Computed values

Task: estimate the vdW-DF-C09 result for diindium pentatelluride (#87).
Answer: bulk modulus K 26 GPa

Q: What does PBEsol give for Hg2Zn4Se5Te (#156)?
A: The bulk modulus K is 55 GPa.

Task: estimate the PET-OMat-S (machine-learned potential) result for MgCdZn2Se3S (#8).
Answer: bulk modulus K 52 GPa

Task: estimate the PBEsol result for Pb3S2Se (Immm).
Answer: bulk modulus K 58 GPa

Task: estimate the MACE-MPA-0 (machine-learned potential) result for LaPd2Zn (#194).
Answer: bulk modulus K 75 GPa

Task: estimate the PET-MAD-S 1.6 (machine-learned potential) result for Sr2F3Cl (R3m).
Answer: bulk modulus K 46 GPa

Task: estimate the PET-OMat-S (machine-learned potential) result for CoRhAg2Cu4 (#129).
Answer: bulk modulus K 134 GPa

Q: What does PBEsol give for Cd2Hg2SSe3 (Pm)?
A: The bulk modulus K is 53 GPa.

Task: estimate the MEAM (force field) result for FeCoNi2 (P4mm).
Answer: bulk modulus K 192 GPa

Task: estimate the SevenNet-0 (machine-learned potential) result for LaY5Nb2O14 (C2/m).
Answer: bulk modulus K 131 GPa

Task: estimate the GFN1-xTB (tight binding) result for In6N5As (R3).
Answer: bulk modulus K 67 GPa

Q: What does PET-OMat-S (machine-learned potential) give for InAuNiSn (P3m1)?
A: The bulk modulus K is 86 GPa.

Q: What does PET-OMAD-S (machine-learned potential) give for NaScSTe (#160)?
A: The bulk modulus K is 43 GPa.

Q: What does MACE-MPA-0 (machine-learned potential) give for IrPtGeSi (#26)?
A: The bulk modulus K is 195 GPa.

Task: estimate the PBEsol result for Y2AgAuTi4O12 (#6).
Answer: bulk modulus K 79 GPa

Task: estimate the EAM (force field) result for FePd5 (#8).
Answer: bulk modulus K 191 GPa

Q: What does PET-MAD-S 1.6 (machine-learned potential) give for Ga2AlInAs2Bi2 (#6)?
A: The bulk modulus K is 50 GPa.

Task: estimate the PET-OMAD-S (machine-learned potential) result for Ti3Ta3Ru4Cu2 (#164).
Answer: bulk modulus K 204 GPa

Q: What does PBE give for Al2NP (#160)?
A: The bulk modulus K is 111 GPa.

Task: estimate the PBE+D4 result for BaSr (#221).
Answer: bulk modulus K 9 GPa

Task: estimate the MACE-MPA-0 (machine-learned potential) result for Fe2GeSi (#4).
Answer: bulk modulus K 155 GPa

Task: estimate the PET-OMAD-S (machine-learned potential) result for NaLaAg2Zn2 (#8).
Answer: bulk modulus K 53 GPa

Task: estimate the PBEsol result for Ta2WMo (#71).
Answer: bulk modulus K 254 GPa

Task: estimate the MACE-MPA-0 (machine-learned potential) result for Cd2AlIn3O8 (#166).
Answer: bulk modulus K 133 GPa